Computed values

the third intermediate in the aqueous cleavage of the Si-N bond of Si(SiH3)2(NH2)-NHSiH3 (a cluster model of silicon-rich nitride) by HF2⁻, 3 further explicit waters, etchant at 1 mol/L, associative path; at this point: adduct
functional: B3LYP-D4/C-PCM
Si–N distance to the leaving group: 2.035 Å